DFT results

Calculations on the surface reaction SiHBr₂_ads → SiBr₂_ads + H_ads on single-crystal Mo(111) with r²SCAN+rVV10//rev-vdW-DF2 (remark: the same calculation in rev-vdW-DF2 missed its lab check; the path may rise further; only an estimate, as no saddle converged; further bonds break past the saddle) yield an activation barrier from the adsorbed reactant of 0.25 eV.
With RPBE//rev-vdW-DF2, we obtain for the reaction Ru(C2H5)Cp(CO)2* → RuCp(CO)2* + C2H5* on Ru(0001) an activation barrier from the adsorbed reactant of 0.65 eV and an energy of the transition state relative to the gas-phase reactant of 0.31 eV.
Calculations on the reaction CCHCHCO* → CHCHC* + CO* on Rh(211) with RPBE//rev-vdW-DF2 (remark: the top lies below the separated reactants or products) yield an activation barrier from the adsorbed reactant of -0.13 eV.
Calculations on the surface reaction CCHCH₂CCCH₂CH₂CO_ads → CCHCHCCCH₂CH₂CO_ads + H_ads on single-crystal Ir(211) with optB88-vdW//rev-vdW-DF2 (remark: the same calculation in rev-vdW-DF2 missed its lab check) yield an activation barrier from the adsorbed reactant of 0.79 eV.